{"formula": "β-Ge₃N₄", "case": "+2.4% uniaxial deformation along [0001]", "xc": "GGA-PBE", "hole effective mass mh* harmonically averaged over directions [m0]": 1.431, "energy difference ΔE with respect to the unstrained lattice [meV atom⁻¹]": 7.543, "axial stress under uniaxial loading (tensile positive) [GPa]": 7.915}